r2SCAN run on LiKSO4 [I-4] (remark: without LO-TO splitting) finished: highest optical phonon frequency at Γ = 1126 cm-1
SevenNet-l3i5 (machine-learned potential) run on K2RbLaI6 [R3] (remark: without LO-TO splitting) finished: highest optical phonon frequency at Γ = 115 cm-1
HSE06 run on Tl3TeBr [C2/m], -1.5% biaxial strain parallel to (100) finished: computed band gap = 1.0 eV
LDA run on V2Pt3Zn [P4/mmm] finished: volume = 14 Å³ per atom
PBEsol run on TiRu7 [Fmm2] finished: lowest ω_opt(Γ) (< 0 if imaginary) = 123.1 cm-1, λe-ph = 0.599, electron mean free path at room temperature = 3.871 nm
PBEsol run on MgIn2GeN4 [I-42m] finished: Debye characteristic temperature from elastic data = 464.9 K
PET-OMAD-S (machine-learned potential) run on ordered In0.2Sc0.4Al0.4N [Imm2] finished: bulk modulus = 159 GPa
rVV10 run on ordered BiPTe2I0.5Br1.5 [Cm] finished: bulk modulus = 24 GPa
sX-LDA run on Ag3AsSe4 [P-43m] finished: computed band gap = 0.0 eV
r²SCAN+D3(BJ)-ATM run on B-Ta2O5 [C2/c] finished: computed band gap = 3.7 eV; vs measured: Ta2O5 (phase not stated): band gap 3.9 eV
PBEsol run on WAl3 [P4/mmm] (remark: doubtful) finished: D(E) averaged from about 0.2 eV below to about 0.2 eV above EF = 0.509 states/eV per atom, mean Fermi velocity ⟨vF⟩ = 5.723 10⁵ m/s
GAM run on CaMgPd2Ga2 [P-3m1] (remark: doubtful: it relaxed to a cell whose proportions differ from the given one's by over 8%) finished: lowest ω_opt(Γ) (< 0 if imaginary) = 54.13 cm-1